Computed values

| formula | space group | functional | result |
|---|---|---|---|
| Tl<sub>3</sub>AsSeS<sub>2</sub> | No. 8 | r²SCAN | mean distance from Se to its nearest neighbour 2.420 Å; mean distance from S to its nearest neighbour 2.248 Å |
| Tl<sub>3</sub>NSeS<sub>2</sub> | No. 8 | PBE | mean distance from Se to its nearest neighbour 1.997 Å; mean distance from S to its nearest neighbour 1.745 Å |
| Ge3 Pb1 S1 Se2 Te1 | Pm | rev-vdW-DF2 | mean distance from Se to its nearest neighbour 2.586 Å; mean distance from Te to its nearest neighbour 2.784 Å |
| Na<sub>3</sub>BSe<sub>3</sub> | No. 15 | r²SCAN | mean distance from Se to its nearest neighbour 1.979 Å |
| Sb8S6TeSe5 | Pm | r²SCAN+D3(BJ) | mean distance from Se to its nearest neighbour 2.660 Å; mean distance from Te to its nearest neighbour 2.817 Å |